First-principles data

Q: What does PBEsol give for the Li-In compound Li3In [Fm-3m, #225]?
A: The density of states within about 0.4 eV of the Fermi energy is 0.401 states/eV per atom.

Task: estimate the PBE result for the (110) surface of MoNi [P4/mmm] (9.2 Å film).
Answer: theoretical E_g 0.00 eV

Task: estimate the PBEsol result for the (101) facet of C16 Zr2Fe (10.4 Å thin film).
Answer: vacuum work function 3.81 eV

Q: What does HSE06+D3(BJ) give for Na6SbBi [P-6m2, #187]?
A: The theoretical E_g (direct) is 0.474 eV.